Simulation summary

- IrCl(CO)3_ad on the mixed Al–Ir termination of IrAl(110) already covered by Ir adatoms at an areal density of 15.6 nm⁻², 1.02 nm² cell: rev-vdW-DF2 (remark: it may split as it lands) minimum Ir(ads)-Ir(surf) bond distance 2.64 Å, minimum adsorbate–surface C–Ir distance 1.97 Å, minimum adsorbate–surface Cl–Ir distance 2.42 Å, maximum Ir-C bond length within the adsorbate 2.12 Å, maximum C-O bond length within the adsorbate 1.18 Å, Ir-Cl bond length of the adsorbed species 2.54 Å
- IrCp(CO)2 adsorbed on Ir(100): rev-vdW-DF2 (remark: an adsorbate's ring lies on the surface, and has nearly left its metal) minimum Ir(ads)-Ir(surf) bond distance 2.62 Å, minimum adsorbate–surface C–Ir distance 1.98 Å, maximum Ir-C bond length within the adsorbate 2.07 Å, largest C-C bond length inside the adsorbate 1.50 Å, maximum C-O bond length within the adsorbate 1.18 Å